Calculated properties

crystal; symmetry; system; functional; result
rhombohedral SnGe; R-3m, rhombohedral; -; r2SCAN+rVV10; Fermi-level density of states 0.149 states/eV per atom
tetragonal TlCr2; I4/mmm, tetragonal; +3% biaxial strain in the (001) plane, other dimensions held; r²SCAN; "mean density of states in a window of roughly ±0.2 eV centred on EF 0.893 states/eV per atom; mean carrier speed at the Fermi energy 3.259 10⁵ m/s; strain energy per atom 30.61 meV/atom; average of the two in-plane principal stresses (tension taken as positive) 10.12 GPa"
tetragonal Cu4RbS3; P4/mmm, tetragonal; -; PET-OMat-S (machine-learned potential); ΔEf -0.41 eV per atom
rhombohedral AlInPSb; R3m, rhombohedral; +2% uniaxial strain along [11-20]; GGA-PBEsol; "strain energy per atom 2.512 meV/atom; uniaxial tensile stress (negative in compression) 1.575 GPa"